r²SCAN gives Ga2PAs (space group P3m1) (+1% biaxial strain in the (0001) plane, other dimensions held) an energy difference ΔE with respect to the unstrained lattice of 2.530 meV/atom and a mean in-plane stress σ∥ (positive = tensile) of 1.982 GPa.

HSE gives Al3As4GaInP (space group #8) a volume of 23.4 Å^3/atom.